ZrPt2Zn2 (P21/m) was studied in r2SCAN, where its bare conduction-electron plasma energy E_p equals 4.01 eV, its minimum unscreened plasma energy over polarizations equals 3.42 eV, its energy of the lowest plasmon mode equals 13.33 eV, its solar absorptance α_s (opaque) equals 46 %, its visible transmittance T_vis at a film thickness of 10 nm equals 24 % and its hyperbolic spectral bandwidth Δ(ħω) equals 0.00 eV. Within r2SCAN, CoNi₃ (No. 139) is found to have a bare conduction-electron plasma energy E_p of 6.83 eV, a minimum unscreened plasma energy over polarizations of 6.41 eV, an energy of the lowest plasmon mode of 11.54 eV, a negative of the ratio of the real to the imaginary part of the permittivity at 633 nm of 0.46, a solar absorptance α_s (opaque) of 28 % and a visible transmittance T_vis at a film thickness of 10 nm of 17 %. C14 TmMg₂ was studied in r2SCAN, where its bare conduction-electron plasma energy E_p equals 3.64 eV, its minimum unscreened plasma energy over polarizations equals 3.50 eV, its energy of the lowest plasmon mode equals 11.67 eV, its negative of the ratio of the real to the imaginary part of the permittivity at 633 nm equals 0.48, its solar absorptance α_s (opaque) equals 31 % and its visible transmittance T_vis at a film thickness of 10 nm equals 36 %. Au2ZnGa2 (P63/mmc) was studied in r2SCAN, where its bare conduction-electron plasma energy E_p equals 6.64 eV, its minimum unscreened plasma energy over polarizations equals 5.61 eV, its energy of the lowest plasmon mode equals 10.97 eV, its negative of the ratio of the real to the imaginary part of the permittivity at 633 nm equals 0.55, its solar absorptance α_s (opaque) equals 27 % and its visible transmittance T_vis at a film thickness of 10 nm equals 21 %. Within r2SCAN, Ag7Au2In2Sn (Imm2) is found to have a bare conduction-electron plasma energy E_p of 5.99 eV, a minimum unscreened plasma energy over polarizations of 4.63 eV, a negative of the ratio of the real to the imaginary part of the permittivity at 633 nm of 1.0, a solar absorptance α_s (opaque) of 25 %, a visible transmittance T_vis at a film thickness of 10 nm of 30 % and a hyperbolic spectral bandwidth Δ(ħω) of 0.00 eV. Within r²SCAN+rVV10, AuSn2GeTe4 (P2/m) is found to have a bare conduction-electron plasma energy E_p of 4.21 eV, a minimum unscreened plasma energy over polarizations of 3.87 eV, an energy of the lowest plasmon mode of 15.35 eV, a negative of the ratio of the real to the imaginary part of the permittivity at 633 nm of 0.31, a solar absorptance α_s (opaque) of 30 % and a visible transmittance T_vis at a film thickness of 10 nm of 12 %. Within r2SCAN, Ba2Ag2Al (C2/c) is found to have a bare conduction-electron plasma energy E_p of 2.39 eV, a minimum unscreened plasma energy over polarizations of 2.20 eV, an energy of the lowest plasmon mode of 8.01 eV, a negative of the ratio of the real to the imaginary part of the permittivity at 633 nm of 0.52, a solar absorptance α_s (opaque) of 39 % and a visible transmittance T_vis at a film thickness of 10 nm of 35 %. Pd5Ga2Al (Pbam) was studied in r2SCAN, where its bare conduction-electron plasma energy E_p equals 3.77 eV, its minimum unscreened plasma energy over polarizations equals 3.42 eV, its energy of the lowest plasmon mode equals 17.06 eV, its negative of the ratio of the real to the imaginary part of the permittivity at 633 nm equals 0.44, its solar absorptance α_s (opaque) equals 35 % and its visible transmittance T_vis at a film thickness of 10 nm equals 28 %. LaMgRh₂Ga₂ (No. 164) was studied in r2SCAN, where its bare conduction-electron plasma energy E_p equals 3.87 eV, its minimum unscreened plasma energy over polarizations equals 2.54 eV, its energy of the lowest plasmon mode equals 13.94 eV, its negative of the ratio of the real to the imaginary part of the permittivity at 633 nm equals 0.35, its solar absorptance α_s (opaque) equals 42 % and its visible transmittance T_vis at a film thickness of 10 nm equals 31 %. Hf₃Pd₁₂Ga (No. 123) was studied in r2SCAN, where its bare conduction-electron plasma energy E_p equals 2.55 eV, its minimum unscreened plasma energy over polarizations equals 1.88 eV, its energy of the lowest plasmon mode equals 9.74 eV, its solar absorptance α_s (opaque) equals 45 %, its visible transmittance T_vis at a film thickness of 10 nm equals 10 % and its hyperbolic spectral bandwidth Δ(ħω) equals 0.00 eV. L12 VRh₃ was studied in r2SCAN, where its bare conduction-electron plasma energy E_p equals 5.68 eV, its energy of the lowest plasmon mode equals 9.47 eV, its negative of the ratio of the real to the imaginary part of the permittivity at 633 nm equals 0.10, its solar absorptance α_s (opaque) equals 26 %, its visible transmittance T_vis at a film thickness of 10 nm equals 5 % and its average interband contribution to Im(ε) in the 800–2500 nm range equals 72. Within r2SCAN, SrAu₆Ge (No. 166) is found to have a bare conduction-electron plasma energy E_p of 4.56 eV, a minimum unscreened plasma energy over polarizations of 3.43 eV, an energy of the lowest plasmon mode of 9.47 eV, a negative of the ratio of the real to the imaginary part of the permittivity at 633 nm of 0.27, a solar absorptance α_s (opaque) of 39 % and a visible transmittance T_vis at a film thickness of 10 nm of 24 %.